Computed values

| Formula | Space group | System | Method | Result | expt. |
|---|---|---|---|---|---|
| Bi₅Mg₇ | R3m | - | r2SCAN+rVV10 | crystal density 5.79 g/cc; energy above the lowest-energy combination of other phases 62 meV atom⁻¹; cohesive energy per atom 2.36 eV atom⁻¹; density of states at the Fermi level 0.30 per eV per atom | - |
| CoB2 | Fm-3m | - | GGA-PBE | crystal density 5.34 g/cc; energy above the lowest-energy combination of other phases 634 meV atom⁻¹; cohesive energy per atom 5.47 eV atom⁻¹; density of states at the Fermi level 0.56 per eV per atom | - |
| Cs₂MgO₄Si | F4̄3m | - | GGA-PBE | crystal density 4.42 g/cc; energy above the lowest-energy combination of other phases -10 meV atom⁻¹; cohesive energy per atom 4.88 eV atom⁻¹ | - |
| CoO₅Sr₃ | P4̄3m | - | r2SCAN+U | crystal density 4.46 g/cc; energy above the lowest-energy combination of other phases 99 meV atom⁻¹ | - |
| Li₂O₄SnSr | I4̄2m | - | r2SCAN meta-GGA | crystal density 4.65 g/cc; energy above the lowest-energy combination of other phases 48 meV atom⁻¹; cohesive energy per atom 4.71 eV atom⁻¹ | - |
| fct CoPt | - | - | r2SCAN meta-GGA | crystal density 15.79 g/cc; energy above the lowest-energy combination of other phases 3 meV atom⁻¹; cohesive energy per atom 5.34 eV atom⁻¹; density of states at the Fermi level 0.70 per eV per atom | CoPt (phase not stated): density 15.7 g/cm³ (X-ray density) |
| OsSe₃Ta₅ | Pmmn | - | r2SCAN+rVV10 | crystal density 13.20 g/cc; energy above the lowest-energy combination of other phases 135 meV atom⁻¹; cohesive energy per atom 7.01 eV atom⁻¹; density of states at the Fermi level 0.45 per eV per atom | - |
| CaCeMoO₆ | P1̄ | non-spin-polarized | r2SCAN+U | crystal density 5.30 g/cc | - |
| Ag₂BaHg₂O₄ | P4/nbm | - | r2SCAN meta-GGA | crystal density 8.24 g/cc; energy above the lowest-energy combination of other phases -11 meV atom⁻¹; cohesive energy per atom 3.18 eV atom⁻¹ | - |
| CsMnTe2 | I-42d | - | GGA-PBE | crystal density 4.61 g/cc; energy above the lowest-energy combination of other phases 109 meV atom⁻¹; cohesive energy per atom 2.86 eV atom⁻¹ | - |
| CuNa₂Se₄Ta | I222 | - | r2SCAN meta-GGA | crystal density 4.05 g/cc; energy above the lowest-energy combination of other phases 55 meV atom⁻¹; cohesive energy per atom 3.95 eV atom⁻¹ | - |
| HSnTi₃ | Pm3̄m | - | r2SCAN meta-GGA | crystal density 6.04 g/cc; energy above the lowest-energy combination of other phases -17 meV atom⁻¹; cohesive energy per atom 4.37 eV atom⁻¹; density of states at the Fermi level 0.92 per eV per atom | - |
| Li₄O₄Sn | C2/m | - | r2SCAN meta-GGA | crystal density 3.59 g/cc; energy above the lowest-energy combination of other phases -3 meV atom⁻¹; cohesive energy per atom 4.37 eV atom⁻¹ | - |
| Al₇Cu₃Ni₁₀ | R3̄m | - | GGA-PBE | crystal density 6.77 g/cc; energy above the lowest-energy combination of other phases 13 meV atom⁻¹; cohesive energy per atom 4.60 eV atom⁻¹; density of states at the Fermi level 0.54 per eV per atom | - |
| GdMg8Rh | P4/m | - | r2SCAN meta-GGA | crystal density 3.44 g/cc; cohesive energy per atom 2.42 eV atom⁻¹; density of states at the Fermi level 0.48 per eV per atom | - |
| Cr₂I₉La₄O₄ | C2/m | - | r2SCAN+U | crystal density 4.87 g/cc; energy above the lowest-energy combination of other phases 48 meV atom⁻¹ | - |
| Cu₂O₃Pd | Ama2 | - | r2SCAN meta-GGA | crystal density 6.89 g/cc; energy above the lowest-energy combination of other phases -1 meV atom⁻¹; cohesive energy per atom 4.13 eV atom⁻¹ | - |
| Ag₂Ba₂C₃S₃ | R3̄m | - | r2SCAN+rVV10 | crystal density 4.97 g/cc; cohesive energy per atom 5.29 eV atom⁻¹ | - |
| Cs2HgSnPo4 | P4/nbm | - | r2SCAN+rVV10 | crystal density 7.20 g/cc; energy above the lowest-energy combination of other phases 6 meV atom⁻¹; cohesive energy per atom 2.52 eV atom⁻¹ | - |
| MnFeAs | Pnma | - | r2SCAN meta-GGA | crystal density 7.21 g/cc; energy above the lowest-energy combination of other phases 81 meV atom⁻¹; cohesive energy per atom 3.80 eV atom⁻¹; density of states at the Fermi level 0.39 per eV per atom | - |
| Be₂MnN₂ | I4/mmm | - | r2SCAN+rVV10 | crystal density 3.31 g/cc; energy above the lowest-energy combination of other phases 235 meV atom⁻¹; cohesive energy per atom 4.99 eV atom⁻¹ | - |
| CrK₂MnO₄ | I4̄ | - | GGA-PBE | crystal density 3.18 g/cc; energy above the lowest-energy combination of other phases 73 meV atom⁻¹; cohesive energy per atom 4.50 eV atom⁻¹ | - |
| S₁₁SeV₆ | Pm | - | r2SCAN+rVV10 | crystal density 3.78 g/cc; energy above the lowest-energy combination of other phases 36 meV atom⁻¹; cohesive energy per atom 4.70 eV atom⁻¹ | - |
| CuO₅Pb₄ | P4 | - | r2SCAN+rVV10 | crystal density 7.76 g/cc; energy above the lowest-energy combination of other phases 91 meV atom⁻¹; cohesive energy per atom 4.16 eV atom⁻¹ | - |
| Cl₃Gd | Cmcm | - | r2SCAN meta-GGA | crystal density 4.31 g/cc; cohesive energy per atom 4.58 eV atom⁻¹ | density 4.515 g/cm³ (orthorhombic, 298 K, X-ray density) |
| Cl₄H₂OSe | P1 | - | r2SCAN+D4 | crystal density 2.36 g/cc; energy above the lowest-energy combination of other phases 63 meV atom⁻¹ | - |
| AcLaNa₂S₄ | R3̄m | - | r2SCAN+rVV10 | crystal density 4.31 g/cc; energy above the lowest-energy combination of other phases 7 meV atom⁻¹; cohesive energy per atom 4.94 eV atom⁻¹ | - |
| Cr₂F₆Rb | P4mm | - | r2SCAN+U | crystal density 3.68 g/cc; energy above the lowest-energy combination of other phases 53 meV atom⁻¹ | - |
| AuLaO₃ | Pbcm | - | GGA-PBE | crystal density 8.24 g/cc; energy above the lowest-energy combination of other phases -74 meV atom⁻¹; cohesive energy per atom 5.23 eV atom⁻¹ | - |
| PtSiV₆ | Pm3̄ | - | r2SCAN meta-GGA | crystal density 8.28 g/cc; energy above the lowest-energy combination of other phases 16 meV atom⁻¹; cohesive energy per atom 5.28 eV atom⁻¹; density of states at the Fermi level 1.41 per eV per atom | - |
| BaMn₂O₈P₂ | P3̄ | - | r2SCAN meta-GGA | crystal density 3.51 g/cc; energy above the lowest-energy combination of other phases 11 meV atom⁻¹; cohesive energy per atom 5.51 eV atom⁻¹ | - |
| GePdS | Pca2₁ | - | r2SCAN+rVV10 | crystal density 6.85 g/cc; energy above the lowest-energy combination of other phases -43 meV atom⁻¹; cohesive energy per atom 4.37 eV atom⁻¹ | - |